compound & case & theory & remark & result \\
\hline
bare a-InGaZnO$_4$ & Ta atom (bonded to 5 N, and to O of the surface) of intact adsorbed Ta(NMe2)5, at a coverage of 0.86/nm² & PBEsol ΔSCF on r2SCAN+rVV10 geometries & not checked against measurements; one small patch, and a learned potential made the glass; partly dissociated, with a bond stretched by over 18%; at best metastable, as a reacted form is lower; a bond of the surface opens; less sure for a transition metal in a compound & core-level Ta 4f7/2 binding-energy shift (relative to Ta bonded to 5 N in gaseous Ta(NMe2)5) 1.22 eV \\
a-SiO$_2$ with 4.1 surface OH sites per nm² & band of the O-H stretch of hydrogen-bonded OH bonded to Si (the 3rd highest in wavenumber of 3 such; one mode per cell) at the reacting site after the step O-H* + SiMe3(NMe2) → O-SiMe2(NMe2)* + CH4, supercell cross-section 1.5 nm² & r2SCAN+rVV10 & such values missed their lab check in r2SCAN+rVV10; one small patch, and a learned potential made the glass; noisy force constants; the product may have lower forms & harmonic wavenumber 2391 cm-1; harmonic wavenumber with D in place of H 1772 cm-1 \\